Simulation summary

- trigonal Cr5Se8 [#164], at 2 gigapascals: r2SCAN+rVV10 magnetic moment 1.08 μB/atom
- TaNbP2 [Imm2], -0.5% uniaxial strain along [100]: MACE-MPA-0 (machine-learned potential) lowest optical phonon at the zone centre (negative if imaginary) 123.2 cm⁻¹